Simulation summary

Task: estimate the SevenNet-l3i5 (machine-learned potential) result for GePdPt₃Si₃ (Pm, no. 6) (+2% [100] uniaxial strain).
Answer: V/N 15.8 Å3/atom

Q: What does PET-OMat-S (machine-learned potential) give for LiCaAlAs2 (Pmmm)?
A: The V/N is 26.9 Å3/atom.